## monoclinic BiAlSr2O6 [P21/c], neutral vacancy on the Bi sublattice, 40-atom simulation cell, with respect to the elemental phases
r2SCAN+D3(BJ)-ATM results
remark: doubtful: it includes the strain energy of another functional's geometry
formation energy E_f: 9.33 eV